DFT results

r²SCAN run on Rh₄Zn (No. 87) finished: average Bader charge of Rh = -0.12 e, average Bader charge of Zn = 0.49 e
r²SCAN+rVV10 run on TaMoSb (No. 129) finished: average Bader charge of Ta = 0.51 e, average Bader charge of Mo = -0.26 e, average Bader charge of Sb = -0.25 e
r²SCAN run on SiPN3 (P21) finished: average Bader charge of Si = 3.22 e, average Bader charge of P = 3.64 e, average Bader charge of N = -2.29 e
r²SCAN+U run on TiWO₄ (No. 65) finished: average Bader charge of Ti = 2.41 e, average Bader charge of W = 2.56 e, average Bader charge of O = -1.24 e
r²SCAN run on Na₂MnN₂ (No. 72) finished: average Bader charge of Na = 0.84 e, average Bader charge of Mn = 1.34 e, average Bader charge of N = -1.51 e
r²SCAN+rVV10 run on RbCaScBr₆ (No. 163) finished: average Bader charge of Rb = 0.86 e, average Bader charge of Ca = 1.56 e, average Bader charge of Sc = 1.94 e, average Bader charge of Br = -0.73 e
r²SCAN run on Sc₄VRu₅ (No. 123) finished: average Bader charge of Sc = 1.48 e, average Bader charge of V = 1.14 e, average Bader charge of Ru = -1.41 e
r²SCAN+rVV10 run on SrCuBiAs (No. 129) finished: average Bader charge of Sr = 1.40 e, average Bader charge of Cu = 0.09 e, average Bader charge of Bi = -0.45 e, average Bader charge of As = -1.04 e
r²SCAN run on Ba2SrPoO6 (R-3) finished: average Bader charge of Ba = 1.60 e, average Bader charge of Sr = 1.60 e, average Bader charge of Po = 2.99 e, average Bader charge of O = -1.30 e
r²SCAN run on MoCrRh₂ (No. 139) finished: average Bader charge of Mo = 0.67 e, average Bader charge of Cr = 0.79 e, average Bader charge of Rh = -0.73 e
r²SCAN run on antiperovskite Yb₃PbO finished: average Bader charge of Yb = 1.24 e, average Bader charge of Pb = -2.21 e, average Bader charge of O = -1.52 e
r²SCAN run on Ti4SnSe8 (R-3m) finished: average Bader charge of Ti = 1.67 e, average Bader charge of Sn = 1.15 e, average Bader charge of Se = -0.98 e
r²SCAN+rVV10 run on K₂UNp₂S₆ (No. 12) finished: average Bader charge of K = 0.82 e, average Bader charge of U = 2.11 e, average Bader charge of Np = 1.89 e, average Bader charge of S = -1.26 e
r²SCAN run on Zr₃Pd₂In₃ (No. 189) finished: average Bader charge of Zr = 1.50 e, average Bader charge of Pd = -1.53 e, average Bader charge of In = -0.47 e
r²SCAN run on Sr2ZnReO6 (I4/m) finished: average Bader charge of Sr = 1.64 e, average Bader charge of Zn = 1.42 e, average Bader charge of Re = 2.81 e, average Bader charge of O = -1.25 e
r²SCAN run on Ag₄Zn₂Al₃ (No. 12) finished: average Bader charge of Ag = -0.79 e, average Bader charge of Zn = 0.03 e, average Bader charge of Al = 1.04 e